Simulation summary

| Compound | Space group | System | Theory | Remark | Result |
|---|---|---|---|---|---|
| Zn4TeSe3 | R3m | - | optB88-vdW | - | elastic constant C13 38.71 GPa; elastic constant C33 99.69 GPa; elastic constant C44 17.44 GPa |
| α-Sr3P2O8 | R-3m | - | DFT (PBEsol) | - | elastic constant C13 55.08 GPa; elastic constant C33 198.3 GPa; elastic constant C44 45.02 GPa; Poisson's ratio (Hill average) 0.286; longitudinal speed of sound in a polycrystal 5.861 km/s; transverse speed of sound in a polycrystal 3.210 km/s |
| Cu1 Nb1 | P4/mmm, No. 123 | - | r2SCAN meta-GGA | - | elastic constant C13 137.7 GPa; elastic constant C33 246.9 GPa; elastic constant C44 105.1 GPa; Poisson's ratio (Hill average) 0.358; longitudinal speed of sound in a polycrystal 5.301 km/s; transverse speed of sound in a polycrystal 2.494 km/s |
| Ru2 W1 | P-3m1, No. 164 | - | r2SCAN meta-GGA | - | elastic constant C13 160.7 GPa; elastic constant C33 535.0 GPa; elastic constant C44 68.92 GPa; Poisson's ratio (Hill average) 0.354; longitudinal speed of sound in a polycrystal 5.492 km/s; transverse speed of sound in a polycrystal 2.609 km/s |
| MgPbO2 | P4mm | - | vdW-DF-cx | doubtful: it relaxed to a cell whose proportions differ from the given one's by over 8% | elastic constant C13 16.65 GPa; elastic constant C33 19.00 GPa; elastic constant C44 6.32 GPa; Poisson's ratio (Hill average) 0.300 |
| NiZnSn2 | P-3m1 | - | DFT (PBEsol) | - | elastic constant C13 52.24 GPa; elastic constant C33 161.4 GPa; elastic constant C44 47.01 GPa; Poisson's ratio (Hill average) 0.302; longitudinal speed of sound in a polycrystal 4.185 km/s; transverse speed of sound in a polycrystal 2.228 km/s |
| Al3 As1 P2 | P3m1, No. 156 | - | DFT-LDA | - | elastic constant C13 42.88 GPa; elastic constant C33 165.4 GPa; elastic constant C44 41.38 GPa; Poisson's ratio (Hill average) 0.263; Vickers hardness (empirical estimate) 7.101 GPa; longitudinal speed of sound in a polycrystal 7.098 km/s |
| Au1 Bi1 Cu1 Sn1 | P3m1, No. 156 | - | DFT (PBE) | - | elastic constant C13 53.35 GPa; elastic constant C33 125.1 GPa; elastic constant C44 26.97 GPa; Poisson's ratio (Hill average) 0.361; longitudinal speed of sound in a polycrystal 3.135 km/s; transverse speed of sound in a polycrystal 1.462 km/s |
| TaRuCoAl | P4mm | - | DFT (PBEsol) | - | elastic constant C13 149.6 GPa; elastic constant C33 393.9 GPa; elastic constant C44 89.23 GPa; Poisson's ratio (Hill average) 0.314; longitudinal speed of sound in a polycrystal 5.609 km/s; transverse speed of sound in a polycrystal 2.922 km/s |
| Ga2 N5 Sc2 Y1 | R-3m, No. 166 | - | DFT (PBEsol) | - | elastic constant C13 102.1 GPa; elastic constant C33 396.2 GPa; elastic constant C44 80.10 GPa; Poisson's ratio (Hill average) 0.308; longitudinal speed of sound in a polycrystal 7.452 km/s; transverse speed of sound in a polycrystal 3.927 km/s |
| Cd2 Se1 Te2 Zn1 | P3m1, No. 156 | - | DFT (PBE) | - | elastic constant C13 26.05 GPa; elastic constant C33 74.49 GPa; elastic constant C44 13.99 GPa; Poisson's ratio (Hill average) 0.323; longitudinal speed of sound in a polycrystal 3.386 km/s; transverse speed of sound in a polycrystal 1.732 km/s |
| As1 In3 P1 Sb1 | P3m1, No. 156 | - | DFT (PBEsol) | doubtful | elastic constant C13 30.60 GPa; elastic constant C33 100.4 GPa; elastic constant C44 21.83 GPa |
| W3MoSe8 | P-6m2 | - | rVV10 | - | elastic constant C13 14.05 GPa; elastic constant C33 55.74 GPa; elastic constant C44 14.30 GPa; Poisson's ratio (Hill average) 0.233 |
| VNbC2 | P4/mmm | on the lattice of ZrNbC2 | DFT (PBE) | - | elastic constant C13 64.67 GPa; elastic constant C33 288.8 GPa; elastic constant C44 139.8 GPa; Poisson's ratio (Hill average) 0.150; longitudinal speed of sound in a polycrystal 7.249 km/s; transverse speed of sound in a polycrystal 4.652 km/s |
| ordered Sn0.5Si0.5C | P6_3mc, No. 186 | - | DFT (PBEsol) | - | elastic constant C13 64.77 GPa; elastic constant C33 416.9 GPa; elastic constant C44 90.46 GPa |
| Ag1 Ni1 | P-6m2, No. 187 | - | revPBE | - | elastic constant C13 72.06 GPa; elastic constant C33 208.3 GPa; elastic constant C44 35.92 GPa; Poisson's ratio (Hill average) 0.341; longitudinal speed of sound in a polycrystal 4.426 km/s; transverse speed of sound in a polycrystal 2.172 km/s |